crystal, symmetry, functional, remark, formation energy from the elements [eV atom⁻¹]
hexagonal NbFeAs (niobium iron arsenide), "P-62m, no. 189", GGA-PBEsol, not the ground state, -0.50
triclinic W4S6TeSe, "P1, no. 1", PET-OMat-S+D3(BJ) (machine-learned potential), -, -0.78
monoclinic Y2S2Se, "C2/m, no. 12", SOGGA11, -, -2.05
monoclinic LaLuO3 (lanthanum lutetium oxide), "P2/c, no. 13", HSE, doubtful: it includes the strain energy of another functional's geometry, -3.53
ZnAlNO, Pmc21, GGA-PBEsol, -, -1.57
Co2Ni, P-3m1, MACE-MPA-0 (machine-learned potential), -, 0.01
trigonal VCrN (vanadium chromium nitride), "P-31m, no. 162", r2SCAN+rVV10, -, -0.72
alpha-CO, -, r2SCAN+rVV10, -, -0.35
trigonal Sn4S4Se3Te, "P3m1, no. 156", LDA, -, -0.37
orthorhombic Al4Sb3Se, "Cmmm, no. 65", GGA-PBEsol, -, -0.10
tetragonal HfPt8 intermetallic, "I4/mmm, no. 139", r2SCAN-L, -, -0.53
rhombohedral In4Al3N2As5, "R3m, no. 160", MS0, doubtful: it includes the strain energy of another functional's geometry, -0.19
rhombohedral MgV3Fe8 intermetallic, "R3m, no. 160", MACE-MPA-0 (machine-learned potential), -, 0.00
monoclinic Au2HgGeTe2S2, "C2, no. 5", r²SCAN, -, -0.12
orthorhombic AgSn2Se3 (silver tin selenide), "Immm, no. 71", r²SCAN, -, -0.35
orthorhombic Hf2VSi2Ge, "Cmmm, no. 65", LDA, doubtful: it includes the strain energy of another functional's geometry, -0.40
trigonal ZrP2O6F2, "P-3m1, no. 164", RPA@r2SCAN, -, -2.87
Cd6Ag2Ga, P-3m1, AM05, doubtful: it includes the strain energy of another functional's geometry, 0.02
orthorhombic UIrSi2 (uranium iridium silicide), "Immm, no. 71", GGA-PBEsol, -, -0.62
hexagonal Hf2PbC (hafnium lead carbide), "P63/mmc, no. 194", AM05, doubtful: it includes the strain energy of another functional's geometry, -0.70
Rh4NiCu5, P3m1, r²SCAN, -, 0.07
Ca2Ag2CuNi7, Pm, optB86b-vdW, doubtful: it includes the strain energy of another functional's geometry, -0.10
triclinic InAu2Sb (indium gold antimonide), "P-1, no. 2", HSE, doubtful: it includes the strain energy of another functional's geometry, -0.10
monoclinic Ag2ZnSiSTe3, "Cm, no. 8", r²SCAN, -, -0.27